Crystal	Space group	Case	Method	Remark	Substitution energy [eV]
SrCd2PAs	No. 99	Au(Cd), 1 of 12 replaced	DFT (r2SCAN)	-	0.58
antifluorite lithium selenide	-	As(Se), 1 of 16 replaced	DFT (r2SCAN)	-	3.33
In3PSb2	No. 156	Mg(In) (next to 1 P and 3 Sb), 1 of 12 replaced	PBE+D3(BJ)	doubtful: the cell isn't fully relaxed	-0.02
HfMoAs4	No. 8	Sb(As) (next to 3 As, 2 Hf and 3 Mo), 1 of 24 replaced	MACE-MPA-0 (machine-learned potential)	-	0.51
Sc2InN3	P-3m1	Si substituting for N (next to 3 In and 3 Sc), 1 in 12	rSCAN	doubtful: it includes the strain energy of another functional's geometry	6.34
Na4HgP2	No. 166	Sn(P), 1 of 8 replaced	DFT (LDA)	-	1.41
strontium aluminum tantalate	No. 12	Pb(Al), 1 of 4 replaced	DFT (PBEsol)	doubtful	8.80
MoSeTe	P-6m2	As substituting for Se, 1 in 8	SevenNet-0+D3(BJ) (machine-learned potential)	-	0.81
Sn3CuO4	No. 99	In(Cu), 1 of 4 replaced	DFT (LDA)	doubtful: it includes the strain energy of another functional's geometry	-1.31
γ-GaSe	R3m	Ge substituting for Ga (site 2 of 2), 1 in 14	PBE+D3(BJ)	-	1.61
HfZrTiN3	No. 156	Mo(Ti), +3% biaxial strain in the (0001) plane, 1/4 doping	DFT (PBEsol)	-	2.67
Sc2InAlN4	P2/m	Sr substituting for Sc (site 1 of 2), under -0.5% of biaxial strain in the (001) plane (on the ordered crystal's own axes), 1 in 8	MACE-MPA-0 (machine-learned potential)	-	4.84